Q: What does DFT-r2SCAN give for CaH8Mg3 [Immm]?
A: The a-axis length is 6.343 Å, the unit cell dimension b is 6.377 Å and the lattice constant c is 6.709 Å.

Task: estimate the rVV10 result for ordered SnSSe0.5Te0.5 [Cm].
Answer: a-axis length 25.36 Å, unit cell dimension b 3.889 Å, lattice constant c 6.794 Å, mass density 5.221 g cm⁻³, average nearest-neighbor distance ⟨dNN⟩ 2.739 Å and β angle of the conventional unit cell 105.3 °

Q: What does DFT-PBEsol give for Nb substituting for Ta in Ta3Pb [Pm-3n] (16.7% Nb)?
A: The a-axis length is 5.309 Å, the average distance from the dopant site to its 14 nearest neighbors is 3.089 Å and the ΔV_atom/V_atom is -0.026 %.

Task: estimate the DFT-r2SCAN result for a Pb dopant on a Sc site (PbSc) in InN4Sc2Y [I4/mmm] (substituted fraction x = 1/8).
Answer: a-axis length 4.705 Å, lattice constant c 9.307 Å, average distance from the dopant site to its 6 nearest neighbors 2.485 Å and ΔV_atom/V_atom 2.243 %

Task: estimate the DFT-PBE result for a Zn dopant on an Ag site (ZnAg) (next to 10 Ag and 2 Al) in AgAl [P2/m] (substituted fraction x = 1/16).
Answer: a-axis length 5.092 Å, unit cell dimension b 2.913 Å, lattice constant c 9.281 Å, average distance from the dopant site to its 12 nearest neighbors 2.883 Å and ΔV_atom/V_atom -0.581 %

Task: estimate the DFT-PBE result for Li2ZrRh4Bi [R-3m].
Answer: a-axis length 4.455 Å and lattice constant c 21.86 Å

In experiments on Ca3PbO (Pm-3m), a = 4.847 Å (antiperovskite).
Task: estimate the DFT-r2SCAN result for antiperovskite Ca3PbO [Pm-3m].
Answer: a-axis length 4.846 Å

Q: What does DFT-PBE give for a F dopant on an O site (FO) in anatase titanium dioxide [I41/amd] (substituted fraction x = 1/20)?
A: The a-axis length is 3.833 Å, the lattice constant c is 9.622 Å, the average distance from the dopant site to its 3 nearest neighbors is 2.139 Å and the ΔV_atom/V_atom is 0.672 %.